{"formula": "Rb₂Be₂Si₂O₇", "sg": "Pnn2, orthorhombic", "xc": "DFT (r2SCAN)", "frequency of the highest polar LO mode [cm^-1]": 1195}
{"formula": "wadeite-type K₂TiSi₃O₉", "xc": "DFT (r2SCAN)", "frequency of the highest polar LO mode [cm^-1]": 1133}
{"formula": "Y₂Be₂SiO₇", "sg": "P4̄2₁m, tetragonal", "xc": "DFT (r2SCAN)", "frequency of the highest polar LO mode [cm^-1]": 1101}
{"formula": "BeSnAsP", "sg": "Cc, monoclinic", "xc": "DFT (r2SCAN)", "frequency of the highest polar LO mode [cm^-1]": 575}
{"formula": "Mg3Al2Se6", "sg": "R3", "xc": "r2SCAN and r2SCAN+rVV10", "frequency of the highest polar LO mode [cm^-1]": 393}
{"formula": "Cs₂MnBr₄", "sg": "Pnma, orthorhombic", "xc": "r2SCAN+U+rVV10 and HSE06", "frequency of the highest polar LO mode [cm^-1]": 254}
{"formula": "Cs₃ZnH₅", "sg": "I4/mcm, tetragonal", "xc": "DFT (r2SCAN)", "frequency of the highest polar LO mode [cm^-1]": 1464}
{"formula": "gaspéite (NiCO₃)", "xc": "r2SCAN+U and HSE06", "frequency of the highest polar LO mode [cm^-1]": 1581}
{"formula": "Ho2MgSe4", "sg": "Fd-3m", "xc": "r2SCAN and r2SCAN+rVV10", "frequency of the highest polar LO mode [cm^-1]": 288}
{"formula": "Ti3W2O12", "sg": "Pbcn", "xc": "DFT (r2SCAN)", "frequency of the highest polar LO mode [cm^-1]": 1041}
{"formula": "Mg₂MoO₄(SeO₃)", "sg": "P2₁, monoclinic", "xc": "DFT (r2SCAN)", "frequency of the highest polar LO mode [cm^-1]": 985}
{"formula": "Mg₂Cr₃VS₈", "sg": "R3̄m, rhombohedral", "xc": "r2SCAN and HSE06", "frequency of the highest polar LO mode [cm^-1]": 415}
{"formula": "Bi₂MgTe₄", "sg": "R3̄m, rhombohedral", "xc": "r2SCAN and r2SCAN+rVV10", "frequency of the highest polar LO mode [cm^-1]": 237}
{"formula": "Hg(ClO₃)(OH)", "sg": "Pbcm, orthorhombic", "xc": "r2SCAN and r2SCAN+rVV10", "frequency of the highest polar LO mode [cm^-1]": 3367}
{"formula": "orthorhombic ErMnO₃", "xc": "r2SCAN+U and HSE06", "frequency of the highest polar LO mode [cm^-1]": 709}
{"formula": "MgMnSi2O6", "sg": "C2/c", "xc": "r2SCAN+U and HSE06", "frequency of the highest polar LO mode [cm^-1]": 1131}